Simulation summary

* monoclinic MgZn3SeTe3(0 1 0) surface [Cm], film 10.7 angstroms in thickness: r²SCAN+D3(BJ) (remark: doubtful: it includes the strain energy of another functional's geometry) specific surface energy 0.4 J/m^2
* Hf3Zr2Se10, neutral hafnium-on-zirconium antisite in a sheet, 30-atom simulation cell: HSEsol conduction band minimum below the vacuum level 5.0 eV
* Ag4SiO4 [P42/n], Sb substituting for Si, 1 in 4: r²SCAN+rVV10 (remark: doubtful) theoretical max. energy gap near E_F 0.454 eV
* monoclinic Sc2In3GaN6 [Cm], arsenic substitutional on nitrogen (site 6 of 6), 1/24 substitution: r²SCAN+rVV10 substitution energy 4.2 eV
* monoclinic ZrTaO4(0 0 1) surface [P2_1/c], film 5.3 angstroms in thickness: r2SCAN WF 4.0 eV
* monoclinic VSnS2Se2 [P2/m], nanosheet, 2-layer-thick film: PBEsol+SOC maximum absolute site-resolved orbital moment m_orb 0.024 μB
* Co4PtNi2 [R3m], (11-20) surface, 3.8 Å film: PBEsol DOS near E_F (about ±0.2 eV) 1.409 states/eV per atom, spin polarization P close to the Fermi level -71.82 %, highest spin magnetic moment among all atomic sites 2.014 μB
* tetragonal LaCrCl2F4 [I4/mmm]: r²SCAN+rVV10 average volume per atom 23 A^3/atom
* orthorhombic HfTi3O8 [Immm], neutral hafnium-on-titanium antisite (site 1 of 2), 36-site supercell, all Δμ = 0 relative to the elemental phases: r2SCAN (remark: doubtful) ΔE_f -1.0 eV
* hexagonal Ba5Al5Sn [P-6m2]: r²SCAN+D3(BJ)-ATM (remark: doubtful) DOS near E_F (about ±0.4 eV) 0.369 states/eV per atom
* monoclinic Pb7S2Se2Te3 [C2/m], neutral selenium-on-sulfur antisite, 42-atom simulation cell: LDA theoretical max. energy gap near E_F 0.378 eV, theoretical energy of the lowest unoccupied state relative to the highest occupied state 0.378 eV
* tetragonal NiCu4(1 0 1) surface [I4/mmm], film 5.0 angstroms in thickness: HISS (remark: doubtful: it includes the strain energy of another functional's geometry) specific surface energy 1.7 J/m^2
* tetragonal Y2BiO2 [I4/mmm], indium substitutional on yttrium, 1/10 substitution: r2SCAN cell length a 3.860 Å, length of lattice vector c 13.53 Å, mean dopant-site bond length (CN = 4) 2.260 Å, volume change per atom -0.081 %
* tetragonal MoPd12Sn3 [P4/mmm]: r2SCAN DOS near E_F (about ±0.4 eV) 0.418 states/eV per atom, spin polarization P close to the Fermi level 28.50 %, highest spin magnetic moment among all atomic sites 1.141 μB
* cubic Cr4AlTe8(0 0 1) surface [F-43m], film 11.1 angstroms in thickness: HSE06 theoretical energy gap 0.0 eV
* trigonal Mg3Pd4Al2(11-20) surface [P-3m1], film 8.7 angstroms in thickness: HSE06 (remark: doubtful: it includes the strain energy of another functional's geometry) specific surface energy 1.2 J/m^2
* tetragonal Cu4Zn5 [I4/mmm]: SCAN+rVV10 DOS near E_F (about ±0.2 eV) 0.205 states/eV per atom
* triclinic CaMnP2O7 [P-1]: HSE06 theoretical max. energy gap near E_F 5.408 eV, theoretical energy of the lowest unoccupied state relative to the highest occupied state 5.408 eV, highest spin magnetic moment among all atomic sites 4.480 μB
* orthorhombic TiNbW2N4 [Pmm2], neutral tungsten vacancy (site 2 of 2), 32-site supercell, all Δμ = 0 relative to the elemental phases: r²SCAN+rVV10 (remark: doubtful: it includes the strain energy of another functional's geometry) ΔE_f -1.2 eV
* Cu2CoTi3S8 [R-3m], Br substituting for S (next to 1 Cu and 3 Ti), 1 in 16: PBEsol DOS near E_F (about ±0.4 eV) 0.419 states/eV per atom, spin polarization P close to the Fermi level 4.13 %, cell spin magnetic moment 2.079 μB, highest spin magnetic moment among all atomic sites 1.464 μB
* TaOI2 [C2/m], sheet, 1 layer: HISS conduction band minimum below the vacuum level 3.7 eV
* VMoC [P3m1]: HSE12s DOS near E_F (about ±0.4 eV) 0.406 states/eV per atom
* TiCo2Al2, (100) film, about 11 Å thick, with Ru for the outermost Al: EV93 DOS near E_F (about ±0.2 eV) 0.864 states/eV per atom, spin polarization P close to the Fermi level -10.83 %, highest spin magnetic moment among all atomic sites 1.473 μB
* tetragonal AgZn2BO4(1 0 0) surface [I-42m], film 9.5 angstroms in thickness: HLE17 theoretical energy gap 1.6 eV
* tetragonal In5Ga2As7 [I-4m2], neutral gallium-on-indium antisite (site 1 of 3), 28-site supercell, all Δμ = 0 relative to the elemental phases: SOGGA (remark: doubtful: it includes the strain energy of another functional's geometry) ΔE_f -0.1 eV
* LiUN2 [I41/amd], (001) surface, 16.5 Å film: HSE06 net magnetic moment μ 0.2 μ_B/atom
* TaV3Te8 [P-6m2], Se substituting for Te (site 4 of 4), 1 in 24: HSE06+D3(BJ) (remark: doubtful: it includes the strain energy of another functional's geometry) substitution energy -0.6 eV
* tetragonal FrCdP(1 0 1) surface [P4/nmm], film 8.0 angstroms in thickness: HSE06 ionisation energy 3.7 eV
* tetragonal VNi14Ge [P4/mmm]: OFR2 DOS near E_F (about ±0.4 eV) 1.272 states/eV per atom, spin polarization P close to the Fermi level -41.07 %, highest spin magnetic moment among all atomic sites 0.642 μB
* rhombohedral Sc4Ru3Ga [R-3m], neutral ruthenium-on-scandium antisite (next to 1 Ga, 7 Ru and 6 Sc), 32-atom simulation cell: r²SCAN-L DOS near E_F (about ±0.4 eV) 0.559 states/eV per atom
* W2RuPt [I4/mmm], (100) surface, 7.8 Å film: PBEsol WF 4.8 eV
* rhombohedral In6Se3S5 [R3m], lead substitutional on indium (next to 4 S), 1/12 substitution: optPBE-vdW DOS near E_F (about ±0.4 eV) 0.291 states/eV per atom